Computed values

According to r²SCAN, a (110)-cut slab of CuAl (approximately 10 Å thick, with Bi on the outermost Al sites) has a work function of 3.56 eV.
At the r²SCAN level, a (110)-cut slab of MnCoAl₂ (approximately 8 Å thick, with Sn on the outermost Al sites) (remark: doubtful) shows a work function of 4.27 eV.
According to PBE, Pb₂CGe(101̄0) [P6₃mc, no. 186] (10.7 Å thick film) has a work function of 4.29 eV.
According to r²SCAN, the (100) surface of TiVO4 [Pmn21] (8.7 Å film) has a work function of 4.68 eV.
According to PBE, a (100) film of W2Mo3 (about 13 Å thick ({211} on the underlying cubic axes), with Co for the outermost Mo) has a work function of 4.83 eV.
At the PBE level, the (010) surface of Fe2CoNi [Cm] (6.3 Å film) shows a work function of 4.26 eV.
According to RPBE, Zr₃CN₂(101̄0) [P3̄m1, no. 164] (11.3 Å thick film) has a work function of 3.38 eV.
At the PBE level, the (110) surface of HfTaSi [Fmmm] (4.5 Å film) shows a work function of 3.96 eV.
According to LDA, W₂Mo(101̄0) [P3̄m1, no. 164] (15.4 Å thick film) has a work function of 4.12 eV.
According to PBE, NbP(110) [I4₁md, no. 109] (7.1 Å thick film) has a work function of 3.95 eV.
In experiments on CuO (C2/c), the work function is 5.34 eV (photoelectric threshold of semiconductor, surface possibly not fully clean). At the LDA level, CuO(101̄0) [P6₃mc, no. 186] (10.8 Å thick film) shows a work function of 6.07 eV.
According to optB88-vdW, LiZrTa(101̄0) [P6₃/mmc, no. 194] (4.1 Å thick film) has a work function of 2.61 eV.
According to PBEsol, a Nb_Zr center in a sheet of ZrTiTe₄ (25% Nb doping) has a work function of 4.81 eV.
At the PBE level, CsCl-type ScCd(110) (14.8 Å thick film) shows a work function of 3.84 eV.
At the PBE+rVV10L level, Hf₂ZrCN₂(001) [I4/mmm, no. 139] (13.9 Å thick film) shows a work function of 2.63 eV.
At the PBE level, Sr₂TiNbO₆(100) [I4/m, no. 87] (11.3 Å thick film) shows a work function of 3.00 eV.